{"compound": "orthorhombic Hf₂CdMgO₆", "space_group": "Amm2, #38", "method": "DFT (PBEsol)", "remark": "doubtful: the cell and its end members may not have kept one structure", "excess enthalpy over a mechanical mixture of Cmcm CdHfO₃ and Cmcm MgHfO₃ [meV per atom]": 6.240}